[DFT-PBEsol] LuAgS2 in C2, monoclinic: directional harmonic mean hole mass ⟨1/mh*⟩⁻¹ = 0.590 m_0, G_Hill = 27.71 GPa, Young's modulus (Voigt–Reuss–Hill average) = 74.26 GPa, Voigt-Reuss-Hill Poisson ratio ν_VRH = 0.340, polycrystalline longitudinal sound velocity = 4.022 km s⁻¹
[EV93] HfThI8 in I-4m2, tetragonal: directional harmonic mean hole mass ⟨1/mh*⟩⁻¹ = 0.686 m_0